Compound  System  Method  Remark  Result
near-interface O vacancy in HfO2/Ge(001)  1.1 Å into the amorphous HfO2 from interface 2, the lower (001) face of Ge against HfO2, at a site bonded to 1 Ge + 1 Hf  HSE  one site in one model; one charge is only metastable; this method missed its lab check  defect level for the vertical transition from charge -2 to -1, measured from the germanium valence band edge 1.13 eV; reorganization energy in the final charge state, q = -2 → -1 0.26 eV; total mass-weighted displacement, -1/-2 4.5 amu^½ Å
a Ge vacancy near the interface of GeO2 on Ge(001)  0.9 Å into the Ge from interface 1, at a site bonded to 2 Ge + 2 O  HSE  one site in one model; one charge is only metastable; the defect moves or rebonds away from this site; includes a wider rearrangement of the stack; not converged with the cell's size; this method missed its lab check; includes rebonding  defect level for the vertical transition from charge -4 to -3, measured from the germanium valence band edge 0.69 eV; total mass-weighted displacement, -3/-4 13.1 amu^½ Å